Simulation summary

- TiSbSe2Te2 (space group Pm), sheet, 2 layers: PBE electronic DOS in a window of about ±0.2 eV centered on the Fermi energy 0.347 states/eV per atom
- PtSeTe (11$\bar{2}$0) (space group P3m1), 7.8 Å thick: LDA electronic DOS in a window of about ±0.2 eV centered on the Fermi energy 0.675 states/eV per atom
- Mn$_2$STe (space group R3m): PBEsol electronic DOS in a window of about ±0.2 eV centered on the Fermi energy 0.501 states/eV per atom, average v$_F$ 1.713 10⁵ m/s, spin polarization ratio near the Fermi energy -49.42 %, largest local spin magnetic moment μ$_{spin}$ 4.680 μ_B
- Au (110) (space group Im$\bar{3}$m), 6.9 Å thick: r2SCAN electronic DOS in a window of about ±0.2 eV centered on the Fermi energy 0.274 states/eV per atom